Computed values

[rev-vdW-DF2] orthorhombic ordered Hg0.5Zn0.5Te in Pmn21, #31, lattice fixed to that of PbZnTe2: mean nearest-neighbour distance = 2.646 Å, average Hg-site bond length (3 nearest neighbors) = 2.802 Å
[DFT-PBE] rhombohedral ordered Cs0.5Na0.5F in R-3m, #166, under biaxial strain of +1.5% in the (0001) plane, other dimensions fixed: mean nearest-neighbour distance = 2.660 Å, shortest Cs–neighbor distance in the first coordination shell = 2.963 Å, longest Cs bond length in the first coordination shell = 2.963 Å
[DFT-PBE] wurtzite CdS in P63mc, +2.25% shear strain between [11-20] and [0001]: mean nearest-neighbour distance = 2.566 Å, shortest Cd–neighbor distance in the first coordination shell = 2.566 Å, longest Cd bond length in the first coordination shell = 2.574 Å
[rev-vdW-DF2] monoclinic PdBrCl in Cc, #9, +2% [100] uniaxial strain, lateral dimensions fixed: mean nearest-neighbour distance = 2.375 Å, shortest Pd–neighbor distance in the first coordination shell = 2.341 Å, longest Pd bond length in the first coordination shell = 2.443 Å
[rev-vdW-DF2] monoclinic PbWS2Se2 in P2/m, #10, lattice fixed to that of SnWS2Se2: mean nearest-neighbour distance = 2.512 Å, average Pb-site bond length (6 nearest neighbors) = 2.844 Å
[PBE+D3(BJ)] orthorhombic Mo3ReS8 in Imm2, #44, +1.5% [100] uniaxial strain, lateral dimensions fixed: mean nearest-neighbour distance = 2.393 Å, shortest Mo–neighbor distance in the first coordination shell = 2.399 Å, longest Mo bond length in the first coordination shell = 2.433 Å
[DFT-PBE] orthorhombic BaAg2SnS4 in I222, #23, sheared by +2.25% between the [100] and [010] axes: mean nearest-neighbour distance = 2.550 Å, shortest S–neighbor distance in the first coordination shell = 2.428 Å, longest S bond length in the first coordination shell = 2.463 Å
[DFT-PBE] orthorhombic ordered Zr0.5Hf0.5O2 in Cmmm, #65, lattice fixed to that of ZrTiO4: mean nearest-neighbour distance = 2.040 Å, average Hf-site bond length (6 nearest neighbors) = 2.044 Å
[DFT-r2SCAN] tetragonal PbAl2TiO6 in P4/mmm, #123, lattice fixed to that of PbAl2HfO6: mean nearest-neighbour distance = 1.975 Å, average Ti-site bond length (12 nearest neighbors) = 2.484 Å
[DFT-PBEsol] orthorhombic ordered Ge0.25Si0.75 in Fmm2, #42, -1.5% [001] uniaxial strain, lateral dimensions fixed: mean nearest-neighbour distance = 2.355 Å, shortest Ge–neighbor distance in the first coordination shell = 2.375 Å, longest Ge bond length in the first coordination shell = 2.422 Å
[DFT-PBEsol] cubic AgCu2Ga in F-43m, #216, lattice fixed to that of AgCu2Al: mean nearest-neighbour distance = 2.597 Å, average Ga-site bond length (8 nearest neighbors) = 2.597 Å
[DFT-PBE] CrFe2Ni in P4mm (remark: doubtful): mean nearest-neighbour distance = 2.438 Å
[DFT-PBE] Re2Mo2S5Se3, atomically thin sheet: mean nearest-neighbour distance = 2.424 Å, z_max − z_min of the atomic positions = 3.552 Å, a-axis length = 3.181 Å, lattice parameter b = 11.36 Å, average Re-site bond length (6 nearest neighbors) = 2.456 Å
[DFT-PBEsol] monoclinic ScYAl2N4 in P2/m, #10, lattice fixed to that of ScInAl2N4: mean nearest-neighbour distance = 2.105 Å, average Y-site bond length (6 nearest neighbors) = 2.270 Å
[DFT-PBE] rhombohedral Ta8C5 in R-3m, #166, +3% [0001] uniaxial strain, lateral dimensions fixed: mean nearest-neighbour distance = 2.207 Å, shortest C–neighbor distance in the first coordination shell = 2.203 Å, longest C bond length in the first coordination shell = 2.232 Å
[DFT-PBE] CsRbI8 in Pc, +2% biaxial strain in the (001) plane, other dimensions held: mean nearest-neighbour distance = 3.107 Å, shortest I–neighbor distance in the first coordination shell = 2.833 Å, longest I bond length in the first coordination shell = 3.274 Å
[DFT-PBE] hexagonal Pd3Ni3GeSi2 in P-6, #174, under biaxial strain of +1.5% in the (0001) plane, other dimensions fixed: mean nearest-neighbour distance = 2.423 Å, shortest Si–neighbor distance in the first coordination shell = 2.370 Å, longest Si bond length in the first coordination shell = 2.540 Å
[DFT-PBE] cubic LiMg2Ge in Fm-3m, #225, lattice fixed to that of LiAg2Ge: mean nearest-neighbour distance = 2.785 Å, average Mg-site bond length (8 nearest neighbors) = 2.785 Å
[DFT-r2SCAN] tetragonal CaBi2Pb in P4/mmm, #123, +1% [100] uniaxial strain, lateral dimensions fixed: mean nearest-neighbour distance = 3.463 Å, shortest Bi–neighbor distance in the first coordination shell = 3.463 Å, longest Bi bond length in the first coordination shell = 3.659 Å
[DFT-PBEsol] GeSc2Te4, atomically thin sheet: mean nearest-neighbour distance = 2.824 Å, z_max − z_min of the atomic positions = 10.66 Å, a-axis length = 4.023 Å, average Sc-site bond length (6 nearest neighbors) = 2.897 Å
[DFT-PBE] CuCl, sheet: mean nearest-neighbour distance = 2.405 Å, z_max − z_min of the atomic positions = 2.973 Å, a-axis length = 3.782 Å, average Cl-site bond length (4 nearest neighbors) = 2.405 Å
[DFT (LDA)] Zr6NiTe2 in P-62m, -2.4% biaxial strain in the (10-10) plane, other dimensions held: mean nearest-neighbour distance = 2.725 Å, shortest Ni–neighbor distance in the first coordination shell = 2.524 Å, longest Ni bond length in the first coordination shell = 2.539 Å
[DFT-r2SCAN] orthorhombic Nb3WO8 in Cmmm, #65, under biaxial strain of +1.5% in the (100) plane, other dimensions fixed: mean nearest-neighbour distance = 2.015 Å, shortest O–neighbor distance in the first coordination shell = 1.926 Å, longest O bond length in the first coordination shell = 2.125 Å
[DFT-PBEsol] hexagonal K3As in P63/mmc, #194, lattice fixed to that of K3P: mean nearest-neighbour distance = 3.277 Å, average As-site bond length (11 nearest neighbors) = 3.486 Å